Calculated properties

DFT-r2SCAN predicts that Au₅Be₁₀Rh₇(001) surface (Amm2) (remark: on the RhAu side of (001), next to Rh) has a r2SCAN activation energy for dissociation of adsorbed H₂ of 0.25 eV and a r²SCAN transition state energy for dissociative chemisorption of H₂ of -0.67 eV. DFT-r2SCAN gives AlNOZn (P4₂/m) an atomic volume of 12 Å^3/atom. r²SCAN+U gives CsF₆FeNaRb (F-43m) a magnetic moment per atom of 0.0 Bohr magnetons per atom. PET-MAD corrected by r²SCAN, by classical dynamics predicts that SiO₂ (silica) (P-62c) (element: O, temperature: 1200, vacancies: 2) (remark: an upper limit) has a base-10 logarithm of the oxygen tracer diffusivity D* (or its upper bound) at 1200 K and 2% vacancies on the O sublattice, by MD using a DFT-corrected machine-learning potential of -7.65 cm²/s and a log O-ion conductivity (or upper bound) at 1200 K with 2% O vacancies of -2.33 log₁₀ of S/cm. DFT-r2SCAN predicts that CuNd₃O₆(110) surface (P2/m) (on: anion) has an E_ads(H) on an anion of -1.52 eV. DFT-r2SCAN gives K2PbZnO4 (P2/c) an atomic volume of 14 Å^3/atom. r²SCAN+rVV10 with the RPA's correction gives a neutral vacancy on the W sublattice in 2H-tungsten diselenide a tungsten vacancy energy E_vac with the random-phase approximation (RPA) correction of 5.90 eV. DFT-r2SCAN gives a He interstitial defect in GaS₁₀Sc₈Y (P-1) a binding energy of an extra helium atom to the host lattice of -0.37 eV, a relaxation volume Ω_rel of an interstitial helium atom of 3.9 Å3 and a Δμ_tot of the cell upon incorporation of a single He atom of 0.00 Bohr magnetons. DFT-PBEsol gives La2AgSb3O11 (Pn-3) a shear modulus G of 47 GPa and a Young's modulus (Y) of 124 GPa. DFT-r2SCAN predicts that a H interstitial defect in Al₃₂Au₁₅Ir (Im-3m) has a binding energy of an extra hydrogen atom to the host lattice of -0.24 eV, a relaxation volume Ω_rel of an interstitial hydrogen atom of 2.1 Å3 and a Δμ_tot of the cell upon incorporation of a single H atom of 0.00 Bohr magnetons. DFT-r2SCAN predicts that AcGeSn (Cmmm) has a theoretical density of 7.72 g/cm³, an energy relative to the most stable decomposition products of 23 meV atom⁻¹, a cohesion energy of 4.22 eV atom⁻¹ and a N(EF) of 0.66 per eV per atom. DFT-r2SCAN gives the (110) surface of YIr3B (Cm) a ΔE_ads of undissociated N₂ at the r²SCAN level of -1.41 eV. DFT-r2SCAN gives CHf₂N₄ (Immm) an atomic volume of 15 Å^3/atom. DFT-HSE06 gives Cd₂ClP (Pna2₁) a calculated minimum direct band gap of 2.09 eV and a calculated band gap in the presence of spin-orbit coupling of 2.06 eV. DFT-r2SCAN predicts that hexagonal delafossite copper scandium oxide(10-10) surface has an ionisation energy of 4.9 eV. r²SCAN+rVV10 gives CsN₈Sc₃Zr₄ (P3m1) a formation energy of a 5-nanometer particle of -1.800 eV atom⁻¹. DFT-r2SCAN gives O₁₅Sr₅Ta₄ (P-3c1) a magnetic moment per atom of 0.0 Bohr magnetons per atom. DFT-HSE06 gives Ga₆O₃₂Ti₆Zn₁₁ (R-3m) a calculated Eg of 3.9 eV. r²SCAN+U gives Tl2Cr3O12 (Pbcn) a magnetic moment per atom of 0.0 Bohr magnetons per atom. DFT-r2SCAN gives AlBeCoO₄(111) surface (Pnma) (spin-unpolarized) a surface energy per unit area of 2.2 J m⁻². DFT-r2SCAN predicts that Al₂Ni₃Si₂ (R-3m) has an E_form of -0.5 eV atom⁻¹. r²SCAN+U gives perovskite CdO₃V (Pnma) an atomic volume of 11 Å^3/atom. DFT-r2SCAN predicts that CPtTa₂ (P6₃/mmc) has a shear modulus G of 80 GPa and a Young's modulus (Y) of 218 GPa. r²SCAN+rVV10 predicts that HgMnTe2 (P-4m2) has a magnetic moment per atom of 0.0 Bohr magnetons per atom.